- Na2BaSnS4 (space group I-42d), temperature: 300: r²SCAN phonon thermal conductivity κph in the direction where it is highest, from the Boltzmann equation with r2SCAN at 300 K 1.07 W/m·K, smallest principal value of the lattice thermal conductivity tensor at 300 K from the Boltzmann transport equation with r²SCAN 0.82 W/m·K, lattice thermal conductivity anisotropy ratio κ_max/κ_min at 300 K (BTE, r2SCAN) 1.32, average LTC at 300 K excluding isotope scattering, from r2SCAN Boltzmann transport calculations 0.91 W/m·K, r2SCAN average phonon linewidth-to-frequency ratio at 300 K 5.1 %, relative coherence contribution to the lattice thermal conductivity at 300 K (r2SCAN) 24 %
- Mg₂AgGe (space group Fm3̄m): r2SCAN, for the best-conducting or the mean polarisation interband onset energy (interband ε₂ = 1, best-conducting or average polarisation) 0.57 eV, lowest plasmon excitation energy (polarization-averaged or polarized along the best-conducting direction) 12.60 eV
- BaHfN₂ (space group P4/nmm): PBE total magnetic moment per atom 0.00 μB per atom
- ZrCu2Cd (space group Fm-3m): isotropic Eliashberg theory in r2SCAN isotropic Eliashberg Tc (r2SCAN) 0.0 K
- NaI3Br3 (space group P-1): at 0 K, the Pockels tensor largest component of the clamped Pockels tensor 0.00 pm/V, highest ratio of constant-strain n³r to relative permittivity along the field 0.00 pm/V, maximum clamped electro-optic figure of merit n³r 0.0 pm/V
- La5Ru2Bi (space group I4/mcm): PBEsol, from the Fermi surface mean intraband plasma frequency 2.28 eV
- GaGeTe₂ (space group R3m): r2SCAN+rVV10 total magnetic moment per atom 0.00 μB per atom
- Cs2PbSe3 (space group Cmce): r²SCAN cell volume per atom 38.2 Å³ per atom
- HfTiN (space group Cmmm): r²SCAN total magnetic moment per atom 0.00 μB per atom
- DySCl (space group Pmmn): HSE06 (remark: 4f levels left out) calculated VBM–CBM gap 3.79 eV
- MgNi2Sn (space group Fm-3m): PBEsol logarithmically averaged phonon energy ħω_log 12.9 meV, λep⟨(ħω)²⟩ 76 meV²
- Sr₂Ti₃O₈ (space group C2/m): r²SCAN (remark: without LO-TO splitting) top zone-centre optical mode 694 cm⁻¹